Simulation summary

Q: What does r2SCAN+rVV10 shifted to the HSE06 gap give for orthorhombic strontium hafnium sulfide Sr₂HfS₄ [Pbam]?
A: The refractive index in the long-wavelength limit is 2.36, the high-frequency dielectric constant ε∞ is 5.55, the n(589 nm) is 2.50, the long-wavelength refractive-index anisotropy is 0.089, the double refraction for 589 nm light is 0.142 and the threshold energy for direct absorption of 1 per micrometer is 2.86 eV.